Q: What does r2SCAN give for Nb5SnGe2 (I4/mcm)?
A: The L* value is 76, the CIE 1976 a* coordinate is 2, the CIELAB b* is 3 and the CIELAB chroma C* is 4.

Task: estimate the r2SCAN result for Mg13Ir (C2/m).
Answer: L* value 91, CIE 1976 a* coordinate 0.00, CIELAB b* 0.00 and CIELAB chroma C* 0.00

Task: estimate the r2SCAN result for Y4C (P-3m1).
Answer: L* value 72, CIE 1976 a* coordinate 0.00, CIELAB b* 4 and CIELAB chroma C* 4

Q: What does r2SCAN give for Mg3In4 (Cmmm)?
A: The L* value is 93, the CIE 1976 a* coordinate is -1, the CIELAB b* is 0.00 and the CIELAB chroma C* is 1.